Calculated properties

[r2SCAN+rVV10] aminated monoclinic HfO2(001), with 3.8 bridging NH2 and 3.8 bridging OH per nm², HfCl4 adsorbed on a full inhibitor layer of butanethiol (bound by BuSH + NH2* → C4H9S* + NH3; 3.8 per nm²), less one molecule per cell,, 1.06 nm² cell (remark: the slab has a lower form): shortest adsorbate–surface Cl–Hf distance (Cl of the adsorbate, Hf of the surface) = 2.79 angstrom, d_min(Hf_molecule–S_inhibitor) = 2.68 angstrom, shortest adsorbate–surface Hf–O distance (Hf of the adsorbate, O of the surface) = 2.19 angstrom, height of the precursor Hf atom above the topmost heavy atom of the undisturbed layer = -2.3 angstrom, net Bader charge of the adsorbed molecule = -0.12 e